DFT results

Compound & Space group & System & Theory & Remark & Result \\
\hline
skutterudite Os$_4$ThAs$_{12}$ & - & electron transport & r2SCAN+SOC & The undoped crystal's own electrons and holes change the coefficient by 10 μV/K or more up to 10¹⁹ per cm³ at 600 K and up to 10²⁰ at 900 K, and the second set's often at heavier doping and lower temperature too. Those values, of which some even have their sign reversed, hang on the gap, and on giving electrons and holes the same relaxation time. r2SCAN usually makes a gap too narrow. HSE06 gives these bands a gap of 0.65 eV & Seebeck coefficient (1e+18 cm⁻³ doping, 300 K) -668 uV/K; Seebeck coefficient (1e+19 cm⁻³ doping, 300 K) -470 uV/K; Seebeck coefficient (1e+20 cm⁻³ doping, 300 K) -274 uV/K; Seebeck coefficient (1e+21 cm⁻³ doping, 300 K) -97 uV/K \\
tetragonal Al$_2$ZnGeN$_4$ & I$\bar{4}$2m & electron transport & HSE06+SOC & - & Seebeck coefficient (1e+18 cm⁻³ doping, 300 K) -335 uV/K; Seebeck coefficient (1e+19 cm⁻³ doping, 300 K) -153 uV/K; Seebeck coefficient (1e+20 cm⁻³ doping, 300 K) -42 uV/K \\
SrSnSeS & Pmm2 & holes & HSE06+SOC & - & Seebeck coefficient (1e+18 cm⁻³ doping, 300 K) 312 uV/K; Seebeck coefficient (1e+19 cm⁻³ doping, 300 K) 140 uV/K; Seebeck coefficient (1e+20 cm⁻³ doping, 300 K) 52 uV/K \\
monoclinic Mg$_2$BN$_2$Br & C2/c & electron transport & HSE06+SOC & - & Seebeck coefficient (1e+18 cm⁻³ doping, 300 K) -357 uV/K; Seebeck coefficient (1e+19 cm⁻³ doping, 300 K) -171 uV/K; Seebeck coefficient (1e+20 cm⁻³ doping, 300 K) -49 uV/K \\